{"formula": "Ru at the Σ11 [11̄0] symmetric tilt grain boundary with (113) boundary plane in fcc Rh", "case": "substituting for Rh, 2.78 solute atoms per nm²", "xc": "DFT-r2SCAN", "remark": "the solute's site lies off the boundary plane", "nearest-neighbour Ru–Rh spacing (minimum) [Å]": 2.62, "Bader partial charge on the Ru solute [e]": 0.24, "increase in normal expansion over the pure, solute-free grain boundary [Å]": -0.01}